crystal & system & theory & remark & result \\
\hline
the reaction CCCC* → CCC* + C* on Al/Ni-terminated NiAl(110) & - & rev-vdW-DF2 & this method missed its lab check & activation barrier from the adsorbed reactant 1.47 eV \\
the reaction CHCHC(C)O* → CCHC(C)O* + H* on Mo(321) & - & RPBE//rev-vdW-DF2 & - & activation barrier from the adsorbed reactant 0.43 eV \\
loss of C2H5* from Zn(C2H5)* to leave Zn* on the W(110) facet & - & RPBE//rev-vdW-DF2 & - & activation barrier from the adsorbed reactant 0.64 eV \\
*CCHCH(O)CHCC → *CCHCH(O)CCC + *H over Ru(10-11) & - & r2SCAN+rVV10//rev-vdW-DF2 & the same calculation in rev-vdW-DF2 missed its lab check & activation barrier from the adsorbed reactant 1.54 eV \\
the reaction CHNH2* → CHNH* + H* on Si-terminated TaSi2(10-12) & - & optB88-vdW//rev-vdW-DF2 & the same calculation in rev-vdW-DF2 missed its lab check; the surface itself rearranges & activation barrier from the adsorbed reactant 1.01 eV \\
reaction Hf(N(CH3)2)* → Hf(CH3NCH2)* + H* on Hf/N-terminated HfN(100) & - & optB88-vdW//rev-vdW-DF2 & the same calculation in rev-vdW-DF2 missed its lab check; the program warned about an electronic state; the barrier may be too low, as DFT didn't follow the whole path & activation barrier from the adsorbed reactant 0.58 eV \\
the reaction SiO* → O* + Si* on Si-terminated Mo3Si(110) & - & RPBE//rev-vdW-DF2 & - & activation barrier from the adsorbed reactant 0.93 eV; energy of the transition state relative to the gas-phase reactant -1.23 eV \\
reaction Mo(N(CH3)2)4(NH2)* → Mo(N(CH3)2)3(NH2)* + N(CH3)2* on Mo/N-terminated β-Mo2N(001) & - & RPBE//rev-vdW-DF2 & - & activation barrier from the adsorbed reactant 0.02 eV \\
*CH3N(CH2)NH2 → *CH2N(CH2)NH2 + *H over Cu(111) & - & rev-vdW-DF2 & this method missed its lab check & activation barrier from the adsorbed reactant 0.99 eV \\
the reaction HCOOH* → COOH* + H* on Ir(111) precovered with 11.6 F per nm² & 1.03 nm² cell & r2SCAN+rVV10//rev-vdW-DF2 & the same calculation in rev-vdW-DF2 missed its lab check on clean surfaces' barriers & activation barrier from the adsorbed reactant 0.83 eV; reverse activation barrier from the separately adsorbed products 1.15 eV; energy of the transition state less that on the clean surface, both relative to the gas -0.92 eV \\
surface reaction AlH3* → AlH2* + H* on the Al-terminated γ-TiAl(110) surface & - & RPBE//rev-vdW-DF2 & - & activation barrier from the adsorbed reactant 0.01 eV; energy of the transition state relative to the gas-phase reactant -1.57 eV \\
Co(CO)2(NO)* dissociation into Co(CO)(NO)* and CO* on the Al/Co-terminated CoAl(110) surface & - & r2SCAN+rVV10//rev-vdW-DF2 & the same calculation in rev-vdW-DF2 missed its lab check; the energy of spin polarization is rev-vdW-DF2's; the slab's lower magnetic state isn't used & activation barrier from the adsorbed reactant 0.25 eV \\